Q: What does r2SCAN meta-GGA give for Ba2AgZn4In3 (space group P-4m2)?
A: The Bader volume averaged over Ba sites is 27.9 Å³, the Bader volume averaged over Ag sites is 25.1 Å³, the Bader volume averaged over Zn sites is 21.2 Å³ and the Bader volume averaged over In sites is 28.2 Å³.